Calculated properties

| compound | space group | system | theory | remark | result | experiment |
|---|---|---|---|---|---|---|
| CaLa2Ag6 | No. 191 | neutral interstitial Ag (Ag(i)), 27-atom supercell, elemental reference states | DFT (PBEsol) | - | E_f 0.2 eV | - |
| NaMoO2 | P-1 | neutral O vacancy (site 4 of 4), 32-atom cell, from the pure elements | r2SCAN meta-GGA | - | E_f 5.6 eV | - |
| La2Rh4GaSn3 | C222 | Pb substituting for Sn (4-fold site), 1 in 9 | optB88-vdW | - | N(E) within ~0.4 eV of EF 0.713 states/eV per atom | - |
| TiHf2TaSe8 | No. 12 | Te-on-Se substitution (Te(Se)) (next to 1 Hf and 2 Ta), 1/24 substitution | HSE06+D3(BJ) | doubtful: it includes the strain energy of another functional's geometry | substitution energy 0.8 eV | - |
| ordered In0.5Ga0.5As0.375Sb0.625 | No. 1 | Se-on-As substitution (Se(As)) (site 2 of 2), 1/6 substitution | r2SCAN meta-GGA | doubtful | substitution energy -0.1 eV | - |
| SiO2 | P6322 | - | DD-RSH-CAM | - | calculated largest energy gap near the Fermi level 10.95 eV; calculated energy gap between occupied and unoccupied states 10.95 eV | SiO2 (amorphous, fused silica): band gap = 9.0 eV (298 K) |
| Ba3Ti2O6 | No. 139 | Sn-on-Ti substitution (Sn(Ti)), 1/6 substitution | r2SCAN meta-GGA | - | length of lattice vector a 4.057 Å; unit cell dimension c 21.46 Å; mean dopant–neighbour distance over the 5 closest atoms 2.201 Å; volume change per atom 2.203 % | - |
| NaLiN6 | P2/m | - | HSE06 hybrid DFT | doubtful: it includes the strain energy of another functional's geometry | mixing energy relative to LiN3 and NaN3 in the C2/m structure 14.05 meV per atom | - |
| Au2CuZn4 | No. 166 | (0001) surface plane, 13.6 Å thick layer | r²SCAN+SOC | - | N(E) within ~0.2 eV of EF 0.260 states/eV per atom | - |
| MnFe2PdNi2 | P4/mmm | (110) surface, 5.5 Å film | DFT (PBEsol) | - | surface energy per unit area 2.3 J/m² | - |
| Mg2GaGe | No. 11 | (010) surface plane, 4.0 Å thick layer | SOGGA | - | N(E) within ~0.2 eV of EF 0.194 states/eV per atom | - |
| Na3CrO4 | - | (100)-oriented film, around 10 Å in thickness, indices relative to the ordered structure's axes | DFT (PBEsol) | - | length of lattice vector a 5.018 Å; lattice parameter b 9.320 Å; average nearest-neighbor distance 1.907 Å; thickness t measured between outermost atomic centres 9.066 Å | - |
| Sc2RuZn2 | No. 139 | (101) surface plane, 12.6 Å thick layer | r2SCAN meta-GGA | - | calculated energy band gap 0.0 eV | - |
| AsOF | No. 9 | Si-on-As substitution (Si(As)), 1/12 substitution | r2SCAN meta-GGA | - | total spin moment per cell 1 μ_B | - |
| Ba3Ca | P4/mmm | (110) surface, 10.1 Å film | optB88-vdW | - | vacuum work function 2.7 eV | - |
| NiAu2Sb6 | No. 162 | (11-20) surface plane, 13.6 Å thick layer | HSE06 hybrid DFT | doubtful: it includes the strain energy of another functional's geometry | surface energy per unit area 0.5 J/m² | - |